Relaxed structures from a DFT study of these cases:
- H2O adsorbed on a full inhibitor layer of diethyl sulfide (bound by Et2S → C2H5S* + C2H5*; 2.5 per nm²) on bare Ru(0001)
- the reaction C2H5S* + H2O → C2H6S + OH* at a full inhibitor layer of diethyl sulfide (bound by Et2S → C2H5S* + C2H5*; 2.5 per nm²) on bare Ru(0001)

They can include metastable forms and reference structures, such as a clean host or a free molecule. Learned potentials proposed many of the starting structures, and made any amorphous part.

A slab (C16H42ORu100S4), relaxed in r2SCAN+rVV10 with the first 50 atoms held:
163
Lattice="13.485 0 0 -6.7425 11.6784 0 0 0 27.5" pbc="T T F"
Ru 0 1.557 6
Ru 2.697 1.557 6
Ru 5.394 1.557 6
Ru 8.091 1.557 6
Ru 10.788 1.557 6
Ru -1.349 3.893 6
Ru 1.348 3.893 6
Ru 4.045 3.893 6
Ru 6.742 3.893 6
Ru 9.439 3.893 6
Ru -2.697 6.229 6
Ru 0 6.229 6
Ru 2.697 6.229 6
Ru 5.394 6.229 6
Ru 8.091 6.229 6
Ru -4.046 8.564 6
Ru -1.349 8.564 6
Ru 1.348 8.564 6
Ru 4.045 8.564 6
Ru 6.742 8.564 6
Ru -5.394 10.9 6
Ru -2.697 10.9 6
Ru 0 10.9 6
Ru 2.697 10.9 6
Ru 5.394 10.9 6
Ru 1.348 0.779 8.126
Ru 4.045 0.779 8.126
Ru 6.742 0.779 8.126
Ru 9.439 0.779 8.126
Ru 12.136 0.779 8.126
Ru 0 3.114 8.126
Ru 2.697 3.114 8.126
Ru 5.394 3.114 8.126
Ru 8.091 3.114 8.126
Ru 10.788 3.114 8.126
Ru -1.349 5.45 8.126
Ru 1.348 5.45 8.126
Ru 4.045 5.45 8.126
Ru 6.742 5.45 8.126
Ru 9.439 5.45 8.126
Ru -2.697 7.786 8.126
Ru 0 7.786 8.126
Ru 2.697 7.786 8.126
Ru 5.394 7.786 8.126
Ru 8.091 7.786 8.126
Ru -4.046 10.121 8.126
Ru -1.349 10.121 8.126
Ru 1.348 10.121 8.126
Ru 4.045 10.121 8.126
Ru 6.742 10.121 8.126
Ru 0 1.552 10.23
Ru 10.778 1.555 10.242
Ru -1.359 3.901 10.25
Ru 4.05 3.905 10.226
Ru 6.734 3.885 10.248
Ru -2.696 6.23 10.239
Ru -0.001 6.227 10.219
Ru 2.697 6.221 10.239
Ru 8.101 6.231 10.249
Ru -4.046 8.564 10.241
Ru -1.35 8.558 10.248
Ru 4.048 8.561 10.233
Ru -2.691 10.895 10.246
Ru -0.002 10.901 10.25
Ru 2.696 1.553 10.267
Ru 5.398 1.566 10.251
Ru 8.098 1.557 10.264
Ru 1.347 3.896 10.256
Ru 9.442 3.896 10.258
Ru 5.389 6.231 10.26
Ru 6.741 8.549 10.268
Ru 1.332 8.563 10.261
Ru -5.384 10.912 10.258
Ru 2.699 10.918 10.253
Ru 5.383 10.905 10.256
Ru 4.043 0.746 12.295
Ru 1.373 0.775 12.335
Ru 6.732 0.769 12.293
Ru 12.097 0.774 12.316
Ru -0.011 3.114 12.305
Ru 2.721 3.141 12.301
Ru 5.375 3.133 12.304
Ru 8.104 3.124 12.297
Ru 10.777 3.128 12.287
Ru -1.401 5.422 12.336
Ru 1.341 5.443 12.322
Ru 4.037 5.376 12.333
Ru 9.397 5.382 12.341
Ru 6.773 5.461 12.295
Ru 5.398 7.749 12.342
Ru -2.706 7.793 12.32
Ru -0.01 7.829 12.346
Ru 2.69 7.765 12.298
Ru 8.081 7.786 12.332
Ru -4.042 10.144 12.312
Ru 1.341 10.111 12.278
Ru 4.031 10.123 12.306
Ru 6.75 10.125 12.283
Ru -1.306 10.196 12.328
Ru 9.433 0.762 12.371
S -0.027 1.567 14.004
C 4.057 4.03 14.04
S -0.03 6.195 13.999
S 3.977 8.531 14.023
S -4.082 8.637 14.042
C 8.223 4.734 14.063
C -1.207 11.497 14.097
H 6.335 0.627 14.22
H 3.181 3.3 14.187
H 4.962 3.327 14.193
H 8.003 3.625 14.206
H 7.186 5.195 14.22
H 4.596 0.389 14.346
C 9.315 0.341 14.488
H 5.729 10.575 14.535
H 6.329 9.161 14.575
O 6.579 10.104 14.612
H 1.816 11.233 14.642
H 3.533 11.55 14.733
H 0.029 10.025 15.101
C -0.939 10.509 15.241
H 8.053 1.9 15.343
H 9.767 2.307 15.292
H 10.018 4.705 15.287
C 4.034 4.888 15.31
C 9.015 5.134 15.314
H 3.149 5.529 15.303
H 4.915 5.533 15.34
H -1.682 9.711 15.25
H 9.121 6.219 15.355
H -4.899 11.032 15.448
C 9.06 1.488 15.454
H 1.679 8.059 15.688
C 0.055 1.716 15.844
H 1.418 3.386 15.803
C -0.2 5.877 15.814
H -0.527 4.837 15.873
H -2.133 6.801 15.874
C 3.785 8.465 15.875
C -4.346 8.995 15.863
H 2.205 1.813 15.952
H -0.839 2.275 16.13
H 8.166 8.555 16.09
H 2.055 9.723 16.136
H -3.287 10.861 16.149
H -0.02 0.698 16.232
H 4.017 4.276 16.221
H 8.516 4.797 16.231
H 0.799 5.964 16.247
H 4.156 7.481 16.163
C -4.305 10.477 16.172
H -0.942 11.007 16.22
C 1.338 2.399 16.264
C 2.346 8.684 16.286
H 4.454 9.228 16.279
C -1.195 6.834 16.43
H -0.819 7.858 16.401
H -3.577 8.432 16.395
H 9.166 1.161 16.499
H -4.713 10.655 17.173
H 2.211 8.437 17.343
H 1.37 2.517 17.351
H -1.393 6.564 17.47

A slab (C16H42ORu100S4), relaxed in r2SCAN+rVV10 with the first 50 atoms held:
163
Lattice="13.485 0 0 -6.7425 11.6784 0 0 0 27.5" pbc="T T F"
Ru 0 1.557 6
Ru 2.697 1.557 6
Ru 5.394 1.557 6
Ru 8.091 1.557 6
Ru 10.788 1.557 6
Ru -1.349 3.893 6
Ru 1.348 3.893 6
Ru 4.045 3.893 6
Ru 6.742 3.893 6
Ru 9.439 3.893 6
Ru -2.697 6.229 6
Ru 0 6.229 6
Ru 2.697 6.229 6
Ru 5.394 6.229 6
Ru 8.091 6.229 6
Ru -4.046 8.564 6
Ru -1.349 8.564 6
Ru 1.348 8.564 6
Ru 4.045 8.564 6
Ru 6.742 8.564 6
Ru -5.394 10.9 6
Ru -2.697 10.9 6
Ru 0 10.9 6
Ru 2.697 10.9 6
Ru 5.394 10.9 6
Ru 1.348 0.779 8.126
Ru 4.045 0.779 8.126
Ru 6.742 0.779 8.126
Ru 9.439 0.779 8.126
Ru 12.136 0.779 8.126
Ru 0 3.114 8.126
Ru 2.697 3.114 8.126
Ru 5.394 3.114 8.126
Ru 8.091 3.114 8.126
Ru 10.788 3.114 8.126
Ru -1.349 5.45 8.126
Ru 1.348 5.45 8.126
Ru 4.045 5.45 8.126
Ru 6.742 5.45 8.126
Ru 9.439 5.45 8.126
Ru -2.697 7.786 8.126
Ru 0 7.786 8.126
Ru 2.697 7.786 8.126
Ru 5.394 7.786 8.126
Ru 8.091 7.786 8.126
Ru -4.046 10.121 8.126
Ru -1.349 10.121 8.126
Ru 1.348 10.121 8.126
Ru 4.045 10.121 8.126
Ru 6.742 10.121 8.126
Ru 0.001 1.552 10.231
Ru 5.393 1.568 10.246
Ru 10.786 1.554 10.25
Ru 4.048 3.905 10.226
Ru 6.733 3.879 10.245
Ru -2.698 6.225 10.246
Ru 0 6.23 10.224
Ru 2.696 6.225 10.242
Ru 8.104 6.229 10.244
Ru -4.045 8.563 10.239
Ru -1.351 8.56 10.241
Ru 4.048 8.562 10.234
Ru -5.385 10.906 10.25
Ru -2.693 10.891 10.243
Ru -0.006 10.895 10.249
Ru 5.385 10.911 10.248
Ru 2.692 1.556 10.262
Ru 8.102 1.555 10.27
Ru -1.352 3.899 10.264
Ru 1.345 3.895 10.256
Ru 9.436 3.902 10.255
Ru 5.387 6.232 10.25
Ru 1.334 8.568 10.275
Ru 6.739 8.551 10.255
Ru 2.705 10.92 10.255
Ru 4.039 0.742 12.29
Ru 1.37 0.76 12.328
Ru 6.718 0.777 12.278
Ru 12.114 0.75 12.332
Ru 0.004 3.103 12.31
Ru 2.721 3.146 12.298
Ru 5.375 3.134 12.303
Ru 8.089 3.121 12.294
Ru 10.757 3.119 12.305
Ru -1.386 5.436 12.341
Ru 1.348 5.45 12.323
Ru 4.04 5.378 12.325
Ru 9.375 5.392 12.341
Ru 6.769 5.455 12.281
Ru -2.708 7.79 12.32
Ru -0.015 7.825 12.343
Ru 2.694 7.769 12.309
Ru 5.414 7.757 12.333
Ru 8.072 7.789 12.32
Ru -4.054 10.133 12.316
Ru 1.354 10.138 12.305
Ru 4.064 10.113 12.305
Ru 6.743 10.117 12.26
Ru -1.317 10.191 12.331
Ru 9.413 0.734 12.368
S 0.038 1.543 14.029
C 4.076 4.059 14.043
S -0.007 6.233 13.998
S 4.031 8.546 14.005
S -4.109 8.607 14.031
C 8.179 4.769 14.058
H 7.093 5.165 14.138
C -1.343 11.517 14.057
H 4.456 0.469 14.219
H 6.21 0.626 14.184
H 3.203 3.334 14.194
H 4.982 3.355 14.194
H 8.025 3.649 14.221
C 9.026 0.007 14.364
H 1.624 10.766 14.356
H -1.838 3.701 14.527
H 11.244 2.208 14.582
O 10.873 3.109 14.603
H 3.254 11.287 14.68
H 7.576 1.448 15.193
C 4.065 4.934 15.304
H 3.162 5.549 15.31
H 4.925 5.607 15.307
H 9.017 6.324 15.312
H -2.015 9.893 15.323
H -0.273 10.116 15.319
C -1.227 10.646 15.313
C 8.792 5.262 15.374
H -5.706 10.611 15.379
C 8.511 0.948 15.454
H 9.234 1.742 15.646
H 9.715 4.727 15.582
H 2.385 1.792 15.822
H 1.611 3.377 15.767
C 0.071 6.298 15.84
C 3.953 8.769 15.836
C -4.48 8.91 15.832
H 5.21 10.518 15.814
H -4.056 11.025 15.809
C 0.231 1.728 15.872
H -1.307 7.934 16.017
H 3.012 9.293 16.021
C -4.88 10.35 16.043
H -2.067 6.347 16.126
H 0.97 6.876 16.068
H 8.205 8.213 16.086
H 6.075 9.004 16.078
H -0.62 2.325 16.209
C 1.551 2.381 16.211
H 4.087 4.332 16.221
H 8.108 5.098 16.217
H 0.218 5.267 16.173
H -1.299 11.243 16.231
H 0.139 0.726 16.29
H 3.901 7.767 16.266
C 5.159 9.547 16.313
H 8.349 0.411 16.399
C -1.184 6.923 16.407
H -3.582 8.631 16.388
H -5.189 10.512 17.081
H 1.664 2.475 17.295
H 5.114 9.708 17.394
H -1.128 6.971 17.498

A slab (C16H40Ru100S4), relaxed in r2SCAN+rVV10 with the first 50 atoms held:
160
Lattice="13.485 0 0 -6.7425 11.6784 0 0 0 27.5" pbc="T T F"
Ru 0 1.557 6
Ru 2.697 1.557 6
Ru 5.394 1.557 6
Ru 8.091 1.557 6
Ru 10.788 1.557 6
Ru -1.349 3.893 6
Ru 1.348 3.893 6
Ru 4.045 3.893 6
Ru 6.742 3.893 6
Ru 9.439 3.893 6
Ru -2.697 6.229 6
Ru 0 6.229 6
Ru 2.697 6.229 6
Ru 5.394 6.229 6
Ru 8.091 6.229 6
Ru -4.046 8.564 6
Ru -1.349 8.564 6
Ru 1.348 8.564 6
Ru 4.045 8.564 6
Ru 6.742 8.564 6
Ru -5.394 10.9 6
Ru -2.697 10.9 6
Ru 0 10.9 6
Ru 2.697 10.9 6
Ru 5.394 10.9 6
Ru 1.348 0.779 8.126
Ru 4.045 0.779 8.126
Ru 6.742 0.779 8.126
Ru 9.439 0.779 8.126
Ru 12.136 0.779 8.126
Ru 0 3.114 8.126
Ru 2.697 3.114 8.126
Ru 5.394 3.114 8.126
Ru 8.091 3.114 8.126
Ru 10.788 3.114 8.126
Ru -1.349 5.45 8.126
Ru 1.348 5.45 8.126
Ru 4.045 5.45 8.126
Ru 6.742 5.45 8.126
Ru 9.439 5.45 8.126
Ru -2.697 7.786 8.126
Ru 0 7.786 8.126
Ru 2.697 7.786 8.126
Ru 5.394 7.786 8.126
Ru 8.091 7.786 8.126
Ru -4.046 10.121 8.126
Ru -1.349 10.121 8.126
Ru 1.348 10.121 8.126
Ru 4.045 10.121 8.126
Ru 6.742 10.121 8.126
Ru 0.003 1.55 10.247
Ru 5.388 1.568 10.245
Ru 10.782 1.555 10.23
Ru 1.357 3.896 10.249
Ru 4.046 3.9 10.227
Ru -2.7 6.229 10.243
Ru 0.002 6.228 10.229
Ru 2.698 6.232 10.25
Ru 8.1 6.226 10.244
Ru -4.048 8.563 10.235
Ru -1.355 8.564 10.242
Ru 4.046 8.56 10.236
Ru 6.744 8.551 10.25
Ru -2.694 10.891 10.247
Ru -0.006 10.895 10.248
Ru 5.386 10.896 10.245
Ru 2.683 1.559 10.259
Ru 8.103 1.558 10.264
Ru -1.354 3.904 10.25
Ru 6.729 3.881 10.251
Ru 9.439 3.896 10.251
Ru 5.39 6.226 10.251
Ru 1.337 8.567 10.273
Ru -5.391 10.912 10.254
Ru 2.709 10.919 10.261
Ru 4.024 0.743 12.298
Ru 1.356 0.761 12.301
Ru 6.724 0.776 12.276
Ru 12.17 0.753 12.332
Ru -0.013 3.074 12.297
Ru 2.692 3.123 12.318
Ru 5.368 3.132 12.309
Ru 8.095 3.128 12.297
Ru 10.795 3.118 12.327
Ru 1.347 5.45 12.325
Ru 4.035 5.373 12.335
Ru 9.384 5.385 12.331
Ru -1.39 5.454 12.33
Ru 6.768 5.465 12.294
Ru 5.412 7.749 12.326
Ru -2.712 7.792 12.32
Ru -0.013 7.823 12.334
Ru 2.701 7.774 12.323
Ru 8.069 7.784 12.318
Ru -4.07 10.148 12.33
Ru 1.355 10.138 12.301
Ru 4.068 10.124 12.313
Ru 6.752 10.147 12.267
Ru -1.319 10.195 12.332
Ru 9.395 0.743 12.354
C 4.037 4.007 14.029
S 0 6.256 14.005
S 4.087 8.533 14.029
S -4.158 8.617 14.043
S -1.325 2.321 14.058
C 8.245 4.7 14.067
C -1.343 11.512 14.06
H 4.467 0.479 14.222
H 6.227 0.604 14.187
H 3.153 3.278 14.186
H 4.94 3.295 14.183
H 7.992 3.593 14.205
H 7.236 5.193 14.254
C 9.039 0.09 14.366
H 1.638 10.863 14.437
H 3.289 11.396 14.632
H 6.874 9.859 15.121
H 7.601 1.508 15.247
H 10.031 4.447 15.256
C 4.023 4.86 15.302
C 9.115 5.042 15.284
H 3.124 5.48 15.31
H 4.89 5.522 15.322
H 9.409 6.092 15.272
H -2.1 9.949 15.349
H -0.344 10.038 15.306
C -1.256 10.638 15.318
C 8.603 1.108 15.415
H 9.288 1.96 15.413
H -5.292 10.962 15.503
H 0.354 2.661 15.715
C -0.733 2.604 15.79
C 0.167 6.489 15.831
C -4.8 8.877 15.771
C -5.775 10.031 15.809
H 0.939 7.254 15.943
H -1.548 7.784 15.94
C 4.312 8.36 15.87
H 5.378 8.169 16.008
H -1.124 3.585 16.067
H 3.758 7.462 16.141
H 8.222 7.929 16.054
H 4.033 4.243 16.21
H 8.589 4.833 16.226
H 0.541 5.542 16.228
H -1.264 11.244 16.233
H -1.896 6.102 16.333
H 4.399 10.466 16.339
H 12.676 0.539 16.374
H 8.618 0.669 16.424
C -1.156 6.897 16.441
H -3.928 9.05 16.405
H 2.781 9.773 16.446
C 3.839 9.577 16.631
H 11.201 1.438 16.747
C 12.29 1.5 16.715
H 7.307 10.152 16.821
H -1.035 7.119 17.505
H -0.83 1.678 17.73
H 3.978 9.42 17.705

A slab (C16H40Ru100S4), relaxed in r2SCAN+rVV10 with the first 50 atoms held:
160
Lattice="13.485 0 0 -6.7425 11.6784 0 0 0 27.5" pbc="T T F"
Ru 0 1.557 6
Ru 2.697 1.557 6
Ru 5.394 1.557 6
Ru 8.091 1.557 6
Ru 10.788 1.557 6
Ru -1.349 3.893 6
Ru 1.348 3.893 6
Ru 4.045 3.893 6
Ru 6.742 3.893 6
Ru 9.439 3.893 6
Ru -2.697 6.229 6
Ru 0 6.229 6
Ru 2.697 6.229 6
Ru 5.394 6.229 6
Ru 8.091 6.229 6
Ru -4.046 8.564 6
Ru -1.349 8.564 6
Ru 1.348 8.564 6
Ru 4.045 8.564 6
Ru 6.742 8.564 6
Ru -5.394 10.9 6
Ru -2.697 10.9 6
Ru 0 10.9 6
Ru 2.697 10.9 6
Ru 5.394 10.9 6
Ru 1.348 0.779 8.126
Ru 4.045 0.779 8.126
Ru 6.742 0.779 8.126
Ru 9.439 0.779 8.126
Ru 12.136 0.779 8.126
Ru 0 3.114 8.126
Ru 2.697 3.114 8.126
Ru 5.394 3.114 8.126
Ru 8.091 3.114 8.126
Ru 10.788 3.114 8.126
Ru -1.349 5.45 8.126
Ru 1.348 5.45 8.126
Ru 4.045 5.45 8.126
Ru 6.742 5.45 8.126
Ru 9.439 5.45 8.126
Ru -2.697 7.786 8.126
Ru 0 7.786 8.126
Ru 2.697 7.786 8.126
Ru 5.394 7.786 8.126
Ru 8.091 7.786 8.126
Ru -4.046 10.121 8.126
Ru -1.349 10.121 8.126
Ru 1.348 10.121 8.126
Ru 4.045 10.121 8.126
Ru 6.742 10.121 8.126
Ru 0 1.551 10.233
Ru 5.394 1.568 10.249
Ru 10.782 1.557 10.237
Ru 4.048 3.904 10.228
Ru 6.733 3.883 10.247
Ru -2.696 6.23 10.246
Ru 0 6.231 10.222
Ru 2.696 6.225 10.242
Ru 8.101 6.226 10.245
Ru -4.046 8.563 10.241
Ru -1.351 8.561 10.245
Ru 4.048 8.562 10.234
Ru -2.694 10.892 10.246
Ru 5.384 10.908 10.244
Ru 2.689 1.554 10.268
Ru 8.1 1.555 10.266
Ru -1.357 3.9 10.253
Ru 1.345 3.896 10.255
Ru 9.442 3.894 10.258
Ru 5.389 6.23 10.257
Ru 6.74 8.549 10.256
Ru 1.334 8.567 10.272
Ru -5.385 10.91 10.256
Ru -0.005 10.898 10.251
Ru 2.703 10.92 10.253
Ru 4.041 0.745 12.296
Ru 1.362 0.764 12.342
Ru 6.725 0.776 12.284
Ru 12.097 0.759 12.323
Ru -0.012 3.108 12.308
Ru 2.719 3.146 12.301
Ru 5.374 3.137 12.305
Ru 8.105 3.122 12.3
Ru 10.773 3.12 12.288
Ru -1.401 5.418 12.345
Ru 1.343 5.449 12.323
Ru 4.037 5.378 12.328
Ru 9.395 5.374 12.338
Ru 6.773 5.46 12.292
Ru -2.706 7.789 12.321
Ru -0.014 7.832 12.348
Ru 2.692 7.769 12.309
Ru 5.415 7.756 12.338
Ru 8.069 7.785 12.323
Ru -4.055 10.137 12.322
Ru 1.349 10.128 12.295
Ru 4.057 10.12 12.304
Ru 6.74 10.116 12.262
Ru -1.31 10.195 12.336
Ru 9.422 0.75 12.371
S -0.037 1.561 14.006
C 4.064 4.053 14.048
S -0.017 6.233 13.992
S -4.111 8.601 14.029
S 4.022 8.555 14.004
C 8.231 4.699 14.067
C -1.31 11.537 14.063
H 4.497 0.498 14.232
H 6.257 0.638 14.193
H 3.193 3.322 14.199
H 4.972 3.355 14.201
H 7.987 3.592 14.209
H 7.212 5.184 14.239
C 9.141 0.12 14.413
H 1.705 10.927 14.487
H 3.379 11.394 14.683
H 7.754 1.599 15.257
H 10.016 4.525 15.285
C 4.041 4.93 15.307
C 9.065 5.063 15.302
H 3.136 5.542 15.307
H 4.898 5.607 15.315
H 9.294 6.129 15.307
H -2.004 9.923 15.33
H -0.256 10.104 15.303
C -1.198 10.656 15.313
C 8.741 1.17 15.445
H 9.456 1.998 15.438
H -5.752 10.578 15.395
H 1.443 3.416 15.735
C 0.003 1.817 15.835
C 0.055 6.269 15.834
C 3.911 8.771 15.833
C -4.49 8.89 15.83
H -4.104 11.012 15.817
H 5.226 10.474 15.852
H 2.154 1.822 15.983
H -1.22 7.987 16.037
H 2.985 9.327 15.996
H -0.866 2.443 16.052
H 0.129 5.226 16.147
H -2.072 6.444 16.118
H 0.989 6.784 16.074
H 8.212 8.172 16.077
H 6.034 8.931 16.134
C -4.917 10.323 16.051
C 1.309 2.461 16.247
H 4.059 4.329 16.226
H 8.537 4.813 16.231
H -1.245 11.25 16.235
H -0.142 0.836 16.29
H 3.812 7.769 16.254
C 5.13 9.504 16.345
C -1.159 6.964 16.409
H -3.586 8.627 16.383
H 8.731 0.747 16.46
H -5.222 10.473 17.092
H 1.327 2.635 17.326
H 5.059 9.664 17.424
H -1.101 6.99 17.501

A slab (C14H36ORu100S3), relaxed in r2SCAN+rVV10 with the first 50 atoms held:
154
Lattice="13.485 0 0 -6.7425 11.6784 0 0 0 27.5" pbc="T T F"
Ru 0 1.557 6
Ru 2.697 1.557 6
Ru 5.394 1.557 6
Ru 8.091 1.557 6
Ru 10.788 1.557 6
Ru -1.349 3.893 6
Ru 1.348 3.893 6
Ru 4.045 3.893 6
Ru 6.742 3.893 6
Ru 9.439 3.893 6
Ru -2.697 6.229 6
Ru 0 6.229 6
Ru 2.697 6.229 6
Ru 5.394 6.229 6
Ru 8.091 6.229 6
Ru -4.046 8.564 6
Ru -1.349 8.564 6
Ru 1.348 8.564 6
Ru 4.045 8.564 6
Ru 6.742 8.564 6
Ru -5.394 10.9 6
Ru -2.697 10.9 6
Ru 0 10.9 6
Ru 2.697 10.9 6
Ru 5.394 10.9 6
Ru 1.348 0.779 8.126
Ru 4.045 0.779 8.126
Ru 6.742 0.779 8.126
Ru 9.439 0.779 8.126
Ru 12.136 0.779 8.126
Ru 0 3.114 8.126
Ru 2.697 3.114 8.126
Ru 5.394 3.114 8.126
Ru 8.091 3.114 8.126
Ru 10.788 3.114 8.126
Ru -1.349 5.45 8.126
Ru 1.348 5.45 8.126
Ru 4.045 5.45 8.126
Ru 6.742 5.45 8.126
Ru 9.439 5.45 8.126
Ru -2.697 7.786 8.126
Ru 0 7.786 8.126
Ru 2.697 7.786 8.126
Ru 5.394 7.786 8.126
Ru 8.091 7.786 8.126
Ru -4.046 10.121 8.126
Ru -1.349 10.121 8.126
Ru 1.348 10.121 8.126
Ru 4.045 10.121 8.126
Ru 6.742 10.121 8.126
Ru 2.685 1.555 10.239
Ru 4.05 3.901 10.224
Ru 6.737 3.887 10.245
Ru -2.694 6.223 10.247
Ru -0.002 6.225 10.222
Ru 2.701 6.225 10.249
Ru 8.101 6.228 10.25
Ru -4.047 8.551 10.231
Ru -1.354 8.566 10.244
Ru 4.051 8.557 10.229
Ru -5.406 10.918 10.246
Ru -2.683 10.901 10.234
Ru 0 1.548 10.264
Ru 10.776 1.543 10.251
Ru 5.402 1.557 10.264
Ru 8.088 1.553 10.261
Ru -1.35 3.893 10.263
Ru 1.334 3.888 10.252
Ru 9.441 3.891 10.257
Ru 5.391 6.23 10.251
Ru 1.345 8.56 10.25
Ru 6.746 8.554 10.254
Ru -0.015 10.904 10.252
Ru 2.699 10.912 10.257
Ru 5.393 10.901 10.254
Ru 3.972 0.777 12.286
Ru 6.74 0.751 12.332
Ru 12.125 0.781 12.337
Ru 0.002 3.085 12.283
Ru 5.377 3.126 12.305
Ru 8.088 3.116 12.297
Ru 10.82 3.118 12.3
Ru 2.684 3.154 12.281
Ru -1.388 5.424 12.345
Ru 1.35 5.441 12.324
Ru 4.044 5.368 12.332
Ru 9.385 5.375 12.337
Ru 6.769 5.454 12.296
Ru -2.697 7.789 12.319
Ru -0.003 7.807 12.313
Ru 2.707 7.77 12.308
Ru 5.417 7.76 12.328
Ru 8.068 7.786 12.332
Ru -4.043 10.112 12.262
Ru 1.338 10.127 12.288
Ru 4.057 10.109 12.302
Ru 6.752 10.148 12.278
Ru -1.284 10.174 12.35
Ru 1.4 0.789 12.358
Ru 9.519 0.791 12.356
C 4.038 3.99 14.041
S -0.01 6.244 13.991
S 4.063 8.532 14.023
S -4.078 8.633 14.016
O 2.76 0.834 14.065
C 8.179 4.739 14.055
H 6.427 0.513 14.23
H 11.756 0.64 14.233
C 10.645 0.945 14.211
H 3.161 3.284 14.211
H 4.929 3.27 14.194
H 7.996 3.622 14.218
H 7.11 5.154 14.177
C -0.582 11.069 14.205
H 1.499 10.29 14.389
H -3.983 11.624 14.448
H 10.864 3.145 14.466
H 10.218 0.106 14.766
H -1.502 11.096 14.803
C 10.542 2.233 15.016
C 0.539 10.354 14.954
H 0.265 9.33 15.207
H 9.515 2.407 15.337
C 4.046 4.883 15.288
C 8.877 5.225 15.329
H 3.15 5.507 15.294
H 4.914 5.544 15.285
H 8.917 6.313 15.324
H 9.9 4.856 15.384
H -5.859 10.597 15.356
H 6.984 8.976 15.603
C -0.02 6.379 15.83
H -1.411 8.029 15.848
C -4.364 9.09 15.792
H 11.192 2.214 15.902
C 4.124 8.385 15.878
H 0.822 10.892 15.871
H -2.162 6.451 16.044
C 7.739 9.685 15.951
H 0.876 6.953 16.078
H 5.037 7.827 16.092
H -3.565 9.789 16.054
H 4.062 4.286 16.209
H 8.343 4.899 16.231
H 0.092 5.36 16.206
H 3.267 7.768 16.152
H 4.912 10.373 16.189
C -1.29 7.048 16.311
H -4.234 8.179 16.38
H 3.159 10.252 16.375
C 4.104 9.737 16.555
H 7.543 9.928 16.999
H -1.266 7.17 17.398
H 4.224 9.615 17.635
